Computed values

## ZrOTe in P4/nmm
rVV10 results
enthalpy of formation: -2.21 eV per atom